First-principles data

Compound  Space group  Case  Theory  Remark  Result
NiAs-type SnCu  -  +1% strain along [0001], no Poisson relaxation  LDA  -  density of states within about 0.2 eV of the Fermi energy 0.326 states/eV per atom; mean Fermi speed 11.13 10⁵ m/s; energy difference ΔE with respect to the unstrained lattice 1.171 meV/atom; uniaxial tensile stress (negative in compression) 1.854 GPa
hexagonal HfMoN2  P-6m2, No. 187  -  PBE  -  density of states within about 0.2 eV of the Fermi energy 0.377 states/eV per atom
CaSO4  P6222  -  HSE06@PBE  -  calculated bandgap 7.7 eV
TiO2(B)  C2/m  +0.75% uniaxial strain along [010]  PBEsol  -  longest Ti bond length in the first coordination shell 2.116 angstrom; average lateral strain -0.228 %
tetragonal ordered HgCl0.5I0.5  I4mm, No. 107  +2% uniaxial deformation along [110]  SevenNet-0+D3(BJ) (machine-learned potential)  -  energy difference ΔE with respect to the unstrained lattice 0.931 meV/atom; uniaxial tensile stress (negative in compression) 0.457 GPa
Li2AgSn  F-43m  -  LDA  -  density of states within about 0.2 eV of the Fermi energy 0.251 states/eV per atom; mean Fermi speed 10.46 10⁵ m/s
monoclinic ZrSnS4  P2/m, No. 10  pressurized to 0.5 GPa  PBE+D3(BJ)  -  length of lattice vector a 5.655 angstrom; unit cell dimension b 3.631 angstrom; c-axis length 6.384 angstrom; density 4.285 g/cc; mean nearest-neighbor separation 2.551 angstrom; minimum distance from Zr to its nearest neighbors 2.549 angstrom
Mo6Cr7  R-3m  -  MACE-MPA-0 (machine-learned potential)  without LO-TO splitting  highest-frequency Γ mode without LO–TO splitting 205 1/cm
cubic ordered Zr0.5Ti0.5  Pm-3m, No. 221  -  LDA  -  density of states within about 0.2 eV of the Fermi energy 2.165 states/eV per atom; mean Fermi speed 3.074 10⁵ m/s
orthorhombic Mg2SnO4  Pbam, No. 55  -  PBEsol  doubtful: it includes the strain energy of another functional's geometry  E_form -2.3 eV per atom
triclinic CuWSe4  P-1, No. 2  -  TPSS  -  density of states within about 0.4 eV of the Fermi energy 0.478 states/eV per atom
hexagonal Au3Ag3Sb2  P-6m2, No. 187  -  PET-OMat-S (machine-learned potential)  -  bulk modulus 86 GPa
orthorhombic In2AlSb3  Imm2, No. 44  -  r2SCAN  -  bulk modulus 47 GPa
MoCrGe2S2  P2/m  +3% biaxial strain in the (001) plane  PBEsol  -  V/N 18 Å³ per atom
ScTaSbP  P-6m2  -  PET-MAD-S 1.6 (machine-learned potential)  -  V/N 20 Å³ per atom
tetragonal Pb4SnSe5  I4/mmm, No. 139  biaxial ε∥ = +1.2%, (001) plane  GFN1-xTB (tight binding)  -  energy difference ΔE with respect to the unstrained lattice 6.706 meV/atom; direction-averaged in-plane stress σip (positive for tension) 3.403 GPa
HfSeTe  -  two-dimensional crystal, biaxially strained in plane by +3%  PBE  -  calculated bandgap 0.3 eV
tetragonal CsNa2CuTe2  P4mm, No. 99  -  PBEsol  without LO-TO splitting  highest-frequency Γ mode without LO–TO splitting 218 1/cm
tetragonal WSO6  P4mm, No. 99  -  SevenNet-l3i5 (machine-learned potential)  -  maximum zone-centre vibrational frequency of the computational cell 1247 1/cm
tetragonal Ge3SSeTe  I4mm, No. 107  -  PET-OMat-S (machine-learned potential)  -  E_form -0.1 eV per atom
monoclinic HfWO5  C2, No. 5  biaxial ε∥ = +2.4%, (100) plane  MACE-MPA-0 (machine-learned potential)  -  V/N 13 Å³ per atom
GeSi13  R3  -  SCAN  -  E_form 0.0 eV per atom
rhombohedral Li2TaSbO6  R3, No. 146  biaxial ε∥ = -1.2%, (11-20) plane  PBEsol  doubtful  conduction-band effective mass 0.73 m_e
epsilon-Ag2V4O11  -  -  WC  doubtful: it includes the strain energy of another functional's geometry  E_form -1.9 eV per atom